Task: estimate the transition-state theory on optB88-vdW//r2SCAN+rVV10 (no better than guessing on published processes) result for the initial uptake of SiH3Cl with no inhibitor on bare Si(100), with buckled dimers (p(2×2)) versus dried amorphous SiO2, with strained, exposed Si and 1.4 free OH per nm² (precursor at 10 Pa) (remark: r2SCAN+rVV10 missed its lab check on sticking probabilities; first steps on ideal surfaces, not a film's selectivity; one patch of a glass that a learned potential made; the limits are for a further step that takes 1 s or no time; the slab has a lower form; this approach missed its lab check on selectivity).
Answer: decadic logarithm of the uptake rate on bare Si normalized to that on dried SiO2 (lower limit, 400 °C) 1.1, decadic logarithm of the uptake rate on bare Si normalized to that on dried SiO2 (lower limit, 500 °C) 0.9, decadic logarithm of the uptake rate on bare Si normalized to that on dried SiO2 (lower limit, 600 °C) 0.1, upper bound on the difference in log10 uptake rate at 400 °C (bare Si minus dried SiO2) 3.3, upper bound on the difference in log10 uptake rate at 500 °C (bare Si minus dried SiO2) 2.8 and upper bound on the difference in log10 uptake rate at 600 °C (bare Si minus dried SiO2) 1.7

Q: What does a collision-limit estimate on ωB97M(2)//PBE0-D3(BJ) give for the gas-phase reaction Ta(SiH3)Cl4 → TaCl4 + SiH3 (remark: not checked against measurements)?
A: The upper bound on log10(k∞/s⁻¹) at 200 °C is -3.2, the upper bound on log10(k∞/s⁻¹) at 300 °C is 0.4 and the upper bound on log10(k∞/s⁻¹) at 400 °C is 2.9.

Q: What does RPBE//rev-vdW-DF2 give for the dissociation of adsorbed CH3CH2CH2CH into adsorbed CH3CH2CH2C and H on the Al/Sc-terminated Al3Sc(111) surface (remark: not checked against measurements)?
A: The reaction energy for separately adsorbed reactants and products is 0.61 eV.

Task: estimate the scalar-relativistic ωB97M-V result for an isolated neutral Rh–Pb atom pair (lowest-energy electronic solution found, vs. two non-interacting atoms) (remark: not checked against measurements; lacks spin-orbit coupling, which matters here).
Answer: interaction energy ΔE_int at 1.1 Å 199.4 eV, interaction energy ΔE_int at 1.2 Å 130.2 eV, interaction energy ΔE_int at 1.3 Å 85.28 eV, interaction energy ΔE_int at 1.4 Å 55.05 eV, interaction energy ΔE_int at 1.5 Å 34.81 eV and interaction energy ΔE_int at 1.6 Å 21.31 eV

Q: What does r2SCAN+rVV10 give for one NO molecule in C96H54 model of a-C:H at 36 at% H (in the limiting constriction of one cell, whose centre lies 1.7 Å from the nearest atom of the undistorted network, shortest contact 1.81 Å for N···H) (remark: not checked against measurements; the glass is a bond-switching model; the search can miss sites where the gas takes an electron or reacts)?
A: The permeation barrier (highest point on the lowest-barrier path through the glass, relative to the free gas) is 0.73 eV, the energy barrier for diffusion along the easiest path through the glass (highest point minus lowest-energy site) is 1.20 eV and the zero-point energy (ZPE) correction to the energy barrier for permeation is 0.05 eV.

Q: What does HSE06 (relaxed in HSE06) give for interstitial hydrogen in amorphous indium gallium zinc oxide (In:Ga:Zn = 1:2:1) (E_F = E_CBM, μ = ½E(H2)) (remark: a learned potential made the glass; not checked against measurements)?
A: The standard deviation across samples of the minimum formation energy over all sites, charge +1 is 0.18 eV and the standard deviation σ over samples of the formation energy E_f(q = -1) at each sample's most stable site, with q = -1 limited to hydride geometries is 0.32 eV.

Q: What does RPBE//r2SCAN+rVV10 give for the reaction C2H3O2* → CH3* + CO2 at a full inhibitor layer of acetic acid (bound by AcOH → C2H3O2* + ½ H2; 6.8 per nm²) on pristine Co(0001) (simulation cell cross-section 1.47 nm²) (remark: r2SCAN+rVV10 missed its lab check on layers' densities and losses; other bonds change too)?
A: The E_a is 2.81 eV, the heat of reaction at the DFT energy level (ΔE), to adsorbed products is 2.15 eV, the overall reaction energy to the desorbed, non-interacting products is 0.51 eV and the ΔE_des (gaseous product) is -1.64 eV.

Q: What does PBEsol ΔSCF on r2SCAN+rVV10 geometries give for a surface Ti atom (bonded to 8 Si, and to Cl and Al of the adsorbate; 0.1 Å above the adsorbate-free surface's top heavy atom) beside intact adsorbed AlCl3 on clean C54-TiSi2(001) slab (adsorbed at a surface density of 0.64 × 10¹⁴ per cm²) (remark: its lab check passed, but had no case like this; the thin slab distorts; the surface is metastable, as it has a lower form; at best metastable, as a reacted form is lower; a bond of the surface opens)?
A: The Ti 2p3/2 relative binding energy (substrate line set to zero) is 0.77 eV.

Task: estimate the PBE0-D3(BJ)//ωB97X-D3(BJ) result for the gas-phase ion-pair formation e⁻ + BH(OMe)2 → BH(OMe)⁺ + OCH3⁻ + e⁻ (remark: not checked against measurements).
Answer: thermodynamic energy threshold E_thr at 0 K 10.68 eV

Task: estimate the transition-state theory on rev-vdW-DF2//r2SCAN+rVV10 result for the reaction Cl* + SiH2Cl2 → H* + SiHCl3 on Si0.5Ge0.5(100)-(2×1), with one Cl on each dimer atom (1.22 nm² cell, gas at 10 Pa) (remark: this method missed its lab check on sticking probabilities; one random arrangement of the alloy).
Answer: Arrhenius activation energy E_a with the adsorbed state as initial state, T = 250 °C 1.23 eV, log10 of the rate constant from the adsorbed state in s⁻¹ at 250 °C -0.5, log10 of the back-reaction rate constant in s⁻¹ at 250 °C -2.8 and log10 of the reaction probability per surface collision at 250 °C -14.9

Task: estimate the TASK on r2SCAN geometries result for Si-substituted InP (F-43m, 3.12% Si occupancy on the In site, 6.1×10²⁰ cm⁻³) (ordered doping with neutral centers, lattice parameters constrained to undoped r2SCAN+rVV10 values, excluding spin-orbit coupling) (remark: not checked against measurements; the band is ill-defined at some k-points).
Answer: zone-folding-corrected Fermi velocity ratio v_F(doped)/v_F(undoped band) 0.91, unfolded-band spectral weight at k_F 90 %, fraction of the band's weight on silicon at the Fermi surface 4.1 % and contribution of the replaced host atom to the band at the Fermi surface before doping 1.7 %

Task: estimate the RPBE result for delta-Ni2Si (remark: not checked against measurements).
Answer: areal ballistic conductance for transport normal to the (001) plane 0.577 ×10¹⁵ S/m², areal ballistic conductance for transport normal to the (100) plane 0.647 ×10¹⁵ S/m², areal ballistic conductance for transport normal to the (010) plane 0.607 ×10¹⁵ S/m², areal ballistic conductance for transport normal to the (110) plane 0.637 ×10¹⁵ S/m², areal ballistic conductance for transport normal to the (101) plane 0.645 ×10¹⁵ S/m² and areal ballistic conductance for transport normal to the (011) plane 0.604 ×10¹⁵ S/m²

Task: estimate the DD-PBE0 on r2SCAN geometries result for a single Al atom inserted into an amorphous SiCN:H network with 21 at.% H (averaged over cells with only the lowest-energy site of each counted) (remark: not checked against measurements; the glass is a bond-switching model; the guest binds to a flaw of the glass in some cells; an electronic state is unsure).
Answer: transition level ε(1+/0) measured from the VBM 1.90 eV

Task: estimate the HSE06 ΔSCF on r2SCAN+rVV10 geometries result for a Cl atom (in Cl3Zr; bonded to Zr, and to Hf of the surface; Cl-Zr 2.61 Å, Cl-surface Hf 2.71 Å) of the adsorbed product of the step O-H* + ZrCl4 → O-ZrCl3* + HCl on hydroxylated (-111) surface of monoclinic HfO2 with 2.3 terminal and 2.3 bridging OH groups per nm² (adsorbed at a surface density of 0.76 × 10¹⁴ per cm²) (remark: not checked against measurements; the product may have lower forms).
Answer: Cl 2p3/2 XPS chemical shift referenced to the Cl atom bonded to Zr in the free ZrCl4 molecule -2.50 eV

Q: What does r2SCAN+rVV10 give for an M-phase (P21/c) Hf0.5Zr0.5O2 (100) film with 6 layers of metal ions and vacuum on both sides (Hf/Zr in alternate layers, double-sided adsorption, 1 HF per side, cell area 27 Å²) (remark: not checked against measurements)?
A: The layer-averaged bond length for cation layer 1 (layer 1 outermost, both faces averaged) is 2.091 angstrom, the layer-averaged bond length for cation layer 2 (layer 1 outermost, both faces averaged) is 2.133 angstrom and the layer-averaged bond length for cation layer 3 (layer 1 outermost, both faces averaged) is 2.134 angstrom.

Q: What does DFT (PBEsol) give for random vacancies on the Si sublattice of CoSi2 (Fm-3m, No. 225) (4% of Si sites, equivalent to 2.9 per 100 total lattice sites)?
A: The typical Co–Co NN distance is 3.67 angstrom, the typical shortest Co–Si distance for each Co atom is 2.28 angstrom and the typical Si–Si NN distance is 2.59 angstrom.